Simulation summary

When SnPb3Se4 (P4/mmm) (ε = +2.4% along [110], all other strain components zero) is calculated with GFN1-xTB (tight binding), the E_strain is 12.23 meV/atom and the uniaxial stress σ (positive in tension) is 6.263 GPa.
When h-BN (-1.6% [0001] uniaxial strain) is calculated with rev-vdW-DF2, the E_strain is 0.424 meV/atom and the uniaxial stress σ (positive in tension) is -0.637 GPa.